When a surface Al atom (bonded to 3 O, and to F of the adsorbate; 0.6 Å above the adsorbate-free surface's top heavy atom) beside intact adsorbed MoF6 on clean α-Al2O3(0001) (surface concentration Γ = 0.73 nm⁻²) is calculated with r²SCAN+rVV10 (remark: partly dissociated, with a bond stretched by over 18%; at best metastable, as a reacted form is lower; a bond of the surface opens), the minimum Al–O bond length is 1.69 Å, the maximum bond distance r_max(Al–O) is 1.92 Å and the aluminum–fluorine bond distance to the adsorbate is 1.72 Å.